{"formula": "ordered SnS0.5Se0.5", "case": "two-dimensional crystal", "xc": "HSE06", "computed Eg (direct) [eV]": 1.359}
{"formula": "MoO3", "case": "two-dimensional crystal, +1% in-plane uniaxial strain perpendicular to the shortest lattice vector, other dimensions fixed", "xc": "HSE03", "computed Eg (direct) [eV]": 4.055}
{"formula": "K4InTaCl12", "sg": "R-3m, rhombohedral", "case": "under biaxial strain of +3% in the (0001) plane, other dimensions fixed", "xc": "PBEsol", "computed Eg (direct) [eV]": 1.852}
{"formula": "SnTiO4", "sg": "Cmmm, orthorhombic", "xc": "PBEsol", "computed Eg (direct) [eV]": 1.567}